First-principles data

[DFT-HSE06] HfNb2 (space group P-6m2): density of states within about 0.2 eV of the Fermi level = 0.867 states/eV per atom, mean Fermi velocity = 4.166 10⁵ m/s, shear modulus (Hill average) = 29.68 GPa, Young's modulus (Hill average) = 83.57 GPa, elastic constant C11 = 227.4 GPa, elastic constant C12 = 132.9 GPa
[PBEsol+U] BaAg2TiF8 (space group P2/m), -1.5% biaxial strain in the (100) plane: volume = 15 Å³/atom
[DFT-HSE06] Ta2PtPd (space group Cmmm): bulk modulus = 247 GPa
[vdW-DF3-opt2] Zr2SSeTe2 (space group P3m1): bulk modulus = 30 GPa